DFT results

* ordered Zr0.5Ti0.5SSe (Pm): r2SCAN+D3(BJ) lattice constant a 5.930 Å, cell parameter along the b axis 3.606 Å, cell parameter along the c axis 6.249 Å
* MoWSi4 (Cmmm), neutral Mo-on-W antisite, 36-atom cell: PBEsol average DOS within approximately ±0.4 eV of the Fermi level 0.123 states/eV per atom
* ordered Si0.5Sn0.5 (Imm2), neutral tin vacancy (site 3 of 3), silicon-rich, 30 atoms/cell: PBE (remark: doubtful: it includes the strain energy of another functional's geometry) E_f 1.69 eV
* SnHfO3 (R-3): rev-vdW-DF2 atomic volume 17.2 Å³ per atom
* ordered W0.2Mo0.8 (110) (I4/m), 14.8 Å slab: r2SCAN work function φ 3.83 eV
* In2SbBi (010) (P2_1/m), 4.8 Å slab: LDA (remark: doubtful: the cells may differ in a second way, such as a distortion that only some of them made, so their differences needn't come from the stated change) average DOS within approximately ±0.2 eV of the Fermi level 0.231 states/eV per atom
* TaNbCN (R3m), neutral nitrogen vacancy, 28-atom supercell: r2SCAN mean outward NN displacement Δr around the defect -0.050 Å, maximum change in position of a host atom 0.083 Å
* InB2Al3P6 (Cm): HSE06@PBE calculated band-gap energy 1.13 eV
* Mg3BeO4 (Cm): MACE-MPA-0 (machine-learned potential) ΔEf -2.69 eV per atom
* β-gallium selenide, antimony substituting for selenium, 1 out of 16: PBE+D3(BJ) (remark: doubtful) cell parameter along the c axis 15.83 Å
* Co3NiSi2 (010) (P2_1/m), 5.5 Å slab: r2SCAN+rVV10 (remark: doubtful: it includes the strain energy of another functional's geometry) surface formation energy 2.79 J m-2
* ordered Ga0.2Al0.8Sb (Imm2): r2SCAN lattice constant a 4.370 Å, cell parameter along the b axis 21.83 Å, cell parameter along the c axis 6.169 Å
* ordered PbZr0.5Ti0.5O3 (010) (Amm2), 4.0 Å slab: PBEsol average nearest-neighbor distance ⟨dNN⟩ 1.979 Å, geometric slab thickness excluding atomic radii 3.622 Å, minimum nearest-neighbour distance 1.773 Å
* MoPtS3Se (Pm): LDA (remark: doubtful: it includes the strain energy of another functional's geometry) ΔEf -0.46 eV per atom
* ordered Zr0.5Ti0.5O2 (100) (C2/m), 10.1 Å slab: PBEsol EA 4.03 eV
* gallium telluride, neutral tellurium vacancy in a sheet, tellurium-rich, 36 atoms/cell: MACE-MPA-0 (machine-learned potential) E_f 2.26 eV